With HSE06-D3(BJ)//r2SCAN+rVV10, we obtain for the reaction OH* + pyrrole → NC4H4* + H2O on amorphous HfO2 with 6.7 OH per nm² (1.19 nm² cell) (remark: not checked against measurements; one patch of a glass that a learned potential made) a reaction energy (from the separated reactants to the adsorbed products) of -0.44 eV, a reaction energy (from the separated reactants to the separated products) of 0.53 eV, a reaction energy (from the separated reactants to the separated products, with the surface annealed) of 0.02 eV and a desorption energy of the gaseous product of 0.97 eV.
With r2SCAN+rVV10, we obtain for XeF2 adsorbed on bare Ge(100), with buckled dimers (p(2×2)) (coverage 0.78 per nm², reacted: split into Xe (unbound) and 2 × F (on Ge), 2 Xe-F bonds opened) (remark: this method missed its lab check) a reactive adsorption energy from the gas (negative if exothermic) of -6.26 eV.
With B2GP-PLYP-D3(BJ)//ωB97X-D3(BJ), we obtain for the SnF₂(NH₂) + F⁺ + 2e⁻ channel in the electron ionization of gas-phase SnF₃(NH₂) (remark: not checked against measurements) a thermochemical threshold energy at 0 K of 21.97 eV.
With r2SCAN+rVV10, we obtain for antipolar orthorhombic (Pbca) ZrO₂ doped with 6.25 cat.% Si (clamped to the polar phase's (111) plane at +2% biaxial strain, in its own lowest orientation, one quasi-random Zr30Si2O64 cell) (remark: not checked against measurements) an energy relative to the monoclinic film of 37.3 meV per formula unit.
With r2SCAN+rVV10, we obtain for antipolar orthorhombic (Pbca) Hf0.5Zr0.5O2 with Mn on 3.12% of the cation sites and compensating vacancies on 1.56% of the O sites (stress-free, one quasi-random Zr16Hf15MnO63 cell) an effective coordination number of O of 3.4 and a mean bond length of O of 2.137 Å.
Calculations on BaLiGe₂ [Pnma, #62] (r2SCAN structure, axes b < a < c) with LAK + Boltzmann transport with a constant mean free path (remark: not checked against measurements) yield a transverse orbital magnetoresistance Δρ/ρ (averaged over three axes, with field times mean free path at 100 T nm) of 0.59 %, a transverse orbital magnetoresistance Δρ/ρ (averaged over three axes, with field times mean free path at 1000 T nm) of 29 %, a longitudinal orbital magnetoresistance Δρ/ρ (averaged over three axes, with field times mean free path at 100 T nm) of 0.54 % and a longitudinal orbital magnetoresistance Δρ/ρ (averaged over three axes, with field times mean free path at 1000 T nm) of 20 %.
Calculations on an O vacancy with added N near the interface of orthorhombic Hf0.5Zr0.5O2(100) on amorphous SiO2 (0.7 Å into the orthorhombic Hf0.5Zr0.5O2 from interface 1) with HSE06 hybrid DFT (remark: one site in one model; a metastable level; this method missed its lab check) yield a transition level above valence band of orthorhombic Hf0.5Zr0.5O2 (0/-1) of 2.82 eV.
Calculations on SiI4 adsorbed on bare Ru(0001) (coverage 0.99 per nm², reacted: split into Si (on Ru) and 4 × I (on Ru), 4 I-Si bonds opened) with r2SCAN+rVV10 yield a net Bader charge on the adsorbate's original atoms of -0.28 e and a work function change on adsorption of -0.85 eV.
Calculations on the reaction Ni(dmap)2(g) + 6 SiH2Cl2(g) → NiSi2(s) + 2 CH3N(CH3)CH2C(CH3)O(g) + 4 SiHCl3(g) + 5 H2(g) (dmap: 1-dimethylamino-2-propoxide) with optB88-vdW//rev-vdW-DF2 (remark: this method missed its lab check, putting depositions too far uphill) yield an electronic reaction energy of -0.10 eV, a reaction free energy with each gas at 1 bar (200 °C) of -3.17 eV, a reaction free energy with each gas at 1 bar (300 °C) of -3.70 eV and a reaction free energy with each gas at 1 bar (400 °C) of -4.25 eV.
With HSE06 hybrid DFT, we obtain for an O vacancy holding one H in amorphous In-Ga oxide (In:Ga = 1:2) (mean over sites, Fermi level at the conduction band minimum, against ½O2 and ½H2) (remark: a learned potential made the glass; not checked against measurements; some of its traps are shallow in r2SCAN, and may ionise in a larger cell) a formation energy (charge -1) of 4.52 eV.
With ωB97M-V/C-PCM//B3LYP-D4, we obtain for the aqueous cleavage of the Sn-O bond of Sn(OH)3-OIn(OH)2(H2O) (a cluster model of an oxide of In, Ga, Zn or Sn, such as IGZO or ITO) by water (3 further explicit waters, in pure water, hydrolysis) (remark: this method missed its lab check; the change with temperature is unreliable; the metal has fewer neighbors than in many solids, so may react far more easily than its film; the metal may hold too few waters; ωB97M-V's barriers on metals are below measured ones; forms with a further bridge, which can be much lower, were left out) a log10 of the Eyring rate per bond in s⁻¹ (80 °C, in pure water) of 4.3 and a log10 of the Eyring rate per bond in s⁻¹ (160 °C, in pure water) of 5.7.
With B2GP-PLYP-D3(BJ)//ωB97X-D3(BJ), we obtain for the gas-phase dissociative ionization e⁻ + HfClBr3 → HfClBr2⁺ + Br + 2 e⁻ (remark: not checked against measurements) a thermochemical threshold energy at 0 K of 12.21 eV.